DFT results

| Formula | Symmetry | System | Method | Remark | Surface energy [J/m2] |
|---|---|---|---|---|---|
| cubic Rb3Bi | Fm-3m, cubic | (110) slab, 9.5 Å thick | r2SCAN | - | 0.26 |
| tin dioxide | Fd-3m, cubic | (001) slab, 6.7 Å thick | SevenNet-l3i5 (machine-learned potential) | - | 0.82 |
| WPtAu | P4/nmm, tetragonal | (001) slab, 12.3 Å thick | PET-OMat-S (machine-learned potential) | - | 0.68 |
| SrAg5In | I-4m2, tetragonal | (100) slab, 10.8 Å thick | r2SCAN+D4 | - | 0.99 |
| RuPt5 | P4/mmm | (110) surface, 5.8 Å film | SevenNet-l3i5 (machine-learned potential) | - | 1.73 |
| ordered Ge0.5Si0.5C | Ama2, orthorhombic | (100) slab, 13.2 Å thick | LDA | doubtful: it includes the strain energy of another functional's geometry | 0.14 |
| SrNiGe2 | Cmmm, orthorhombic | (100) slab, 8.3 Å thick | PBEsol | doubtful: the cells may differ in a second way, such as a distortion that only some of them made, so their differences needn't come from the stated change | 0.94 |
| CoPt2Ni | R-3m | (11-20) surface, 12.0 Å film | PBEsol | - | 2.41 |
| Mn3Ni | I4/mmm | (100) surface, 7.0 Å film | MEAM (force field) | - | 1.72 |
| RbAu2PSe4 | I222, orthorhombic | (001) slab, 13.1 Å thick | PET-MAD-S 1.6 (machine-learned potential) | - | 0.15 |
| NiCu3 | P-6m2, hexagonal | (11-20) slab, 6.2 Å thick | PET-OMat-S (machine-learned potential) | - | 1.87 |
| La6InSn2 | P-62m | (10-10) surface, 7.5 Å film | PBEsol | - | 1.02 |
| Y3Au2Ga | P4/mmm, tetragonal | (110) slab, 7.5 Å thick | PBEsol | - | 1.15 |
| Ca3Cu2O5 | Immm, orthorhombic | (010) slab, 5.7 Å thick | r2SCAN | - | 1.32 |
| CaSc4Ga5 | P4/mmm | (110) surface, 9.5 Å film | PBEsol | - | 1.14 |
| KZnP | P63/mmc, hexagonal | (11-20) slab, 6.1 Å thick | PBEsol | - | 0.63 |
| Ir2ZnGa | P4/mmm, tetragonal | (110) slab, 12.7 Å thick | PBEsol | - | 2.08 |
| Sc3FeIn3Ge2 | P-62m, hexagonal | (10-10) slab, 12.2 Å thick | PET-OMat-S (machine-learned potential) | - | 0.91 |
| Ti2Pd2GaBi | I-42d, tetragonal | (110) slab, 4.3 Å thick | r2SCAN | - | 1.31 |
| MnFeSn4 | I422, tetragonal | (100) slab, 12.9 Å thick | PET-OMat-S (machine-learned potential) | - | 0.89 |
| Ti2CuAl3 | P63/mmc, hexagonal | (10-10) slab, 4.4 Å thick | r2SCAN+D3(BJ) | doubtful: it includes the strain energy of another functional's geometry | 2.12 |
| HfTa5Mo4 | P4/mmm, tetragonal | (110) slab, 9.1 Å thick | r2SCAN+rVV10 | - | 2.87 |
| tricalcium aluminate | I4/mmm, tetragonal | (101) slab, 3.6 Å thick | r2SCAN | - | 1.08 |
| IrB3 | P63/mmc | (11-20) surface, 7.3 Å film | r2SCAN | - | 2.02 |